First-principles data

We ran PBE0@PBE on Al2Si2O7 (C2/c) and found that its calculated energy band gap is 7.96 eV.
We ran SCAN on the (0001) face of hcp copper (8.3 Å thick film) and found that its WF is 4.93 eV. Measurements on Cu (Fm-3m) find a work function of 4.4 eV (solid, thermionic emission).
We ran PBEsol+D3 on neutral Cd_Zn (site 1 of 4) in ordered Cd0.2Zn0.8S (Cm, No. 8) (supercell size: 30 atoms, reference: pure elements) (remark: doubtful: it includes the strain energy of another functional's geometry) and found that its E_form is 0.28 eV.
We ran DFT-r2SCAN on Cs2Pd2PtSe4 (Fmmm, No. 69) and found that its mean atomic volume is 29.7 Å3/atom.